Zr2TiPd4As4 (Pm) / DFT (r2SCAN) / plasma frequency: 0.83 eV / root-mean-square Fermi velocity: 2.11 ×10⁵ m/s / ρ·λ: 162 ×10⁻¹⁶ Ω m² / lowest free-carrier plasma energy: 0.60 eV / maximum plasma frequency: 0.96 eV / ρ × λ (best axis): 107 ×10⁻¹⁶ Ω m²
tetragonal Ba2La4Bi3N2 (I4/mmm, no. 139) / r2SCAN+rVV10 / plasma frequency: 1.68 eV / root-mean-square Fermi velocity: 3.40 ×10⁵ m/s / ρ·λ: 63.8 ×10⁻¹⁶ Ω m² / lowest free-carrier plasma energy: 0.33 eV / maximum plasma frequency: 2.05 eV / ρ × λ (best axis): 43.2 ×10⁻¹⁶ Ω m²
tetragonal Sr4AgZn2 (I4/mmm, no. 139) / DFT (r2SCAN) / plasma frequency: 3.33 eV / root-mean-square Fermi velocity: 4.82 ×10⁵ m/s / ρ·λ: 23.3 ×10⁻¹⁶ Ω m² / lowest free-carrier plasma energy: 3.24 eV / maximum plasma frequency: 3.50 eV / ρ × λ (best axis): 22.9 ×10⁻¹⁶ Ω m²
orthorhombic CaYPdAu (Amm2, no. 38) / DFT (r2SCAN) / plasma frequency: 4.29 eV / root-mean-square Fermi velocity: 5.34 ×10⁵ m/s / ρ·λ: 15.5 ×10⁻¹⁶ Ω m² / lowest free-carrier plasma energy: 3.55 eV / maximum plasma frequency: 4.88 eV / ρ × λ (best axis): 12.7 ×10⁻¹⁶ Ω m²
orthorhombic Ba2AgAu3 (Fmmm, no. 69) / DFT (r2SCAN) / plasma frequency: 3.93 eV / root-mean-square Fermi velocity: 7.64 ×10⁵ m/s / ρ·λ: 25.1 ×10⁻¹⁶ Ω m² / lowest free-carrier plasma energy: 3.13 eV / maximum plasma frequency: 4.34 eV / ρ × λ (best axis): 20.9 ×10⁻¹⁶ Ω m²
Mg6Rh2Cu (P-3m1) / DFT (r2SCAN) / plasma frequency: 5.42 eV / root-mean-square Fermi velocity: 6.23 ×10⁵ m/s / ρ·λ: 11.4 ×10⁻¹⁶ Ω m² / lowest free-carrier plasma energy: 5.08 eV / maximum plasma frequency: 5.57 eV / ρ × λ (best axis): 11.0 ×10⁻¹⁶ Ω m²
tetragonal CaCoPtGe2 (I-4m2, no. 119) / DFT (r2SCAN) / plasma frequency: 3.35 eV / root-mean-square Fermi velocity: 4.76 ×10⁵ m/s / ρ·λ: 22.0 ×10⁻¹⁶ Ω m² / lowest free-carrier plasma energy: 3.24 eV / maximum plasma frequency: 3.56 eV / ρ × λ (best axis): 21.1 ×10⁻¹⁶ Ω m²
rhombohedral BaPdAg2Ga4 (R-3m, no. 166) / DFT (r2SCAN) / plasma frequency: 5.11 eV / root-mean-square Fermi velocity: 7.06 ×10⁵ m/s / ρ·λ: 14.3 ×10⁻¹⁶ Ω m² / lowest free-carrier plasma energy: 2.07 eV / maximum plasma frequency: 6.09 eV / ρ × λ (best axis): 10.4 ×10⁻¹⁶ Ω m²